formula	symmetry	method	result
anti-CdI2-type Ta2C	-	PBEsol	elastic Debye temperature 434.6 K
rhombohedral SbGa4PAs4	R3m, No. 160	PBEsol	energy of formation -0.14 eV/atom